Simulation summary

formula; symmetry; case; theory; result; lab value
PtS; P42/m; -0.75% biaxial strain in the (001) plane; r2SCAN meta-GGA; computed band gap 0.44 eV; unstrained PtS (tetragonal, B17, P42/mmc): optical gap = 0.8 eV (polycrystal)
ZnBi2F8; C2/m; -; r²SCAN+rVV10; hole mass (harmonic mean over directions) 1.412 m_e; -
RbAgCaH4; I4mm; -; rev-vdW-DF2; hole mass (harmonic mean over directions) 1.089 m_e; -
RbPBr6; C2/m; -; DFT (PBEsol); lowest optical phonon at the zone centre (negative if imaginary) 29.30 cm⁻¹; -
Hf2GaAl3; R-3m; -; optB88-vdW; volume 17.1 Å³/atom; -
Mg2CdZn2O5; R3m; -; DFT (PBEsol); hole mass (harmonic mean over directions) 0.586 m_e; -
W2CSi; Pmm2; -; rMS-RPBEl; "density of states within about 0.2 eV of the Fermi level 0.476 states/eV per atom; mean Fermi velocity 3.576 10⁵ m/s"; -
CsKAsH; P3m1; -; MACE-MPA-0 (machine-learned potential); bulk modulus 10 GPa; -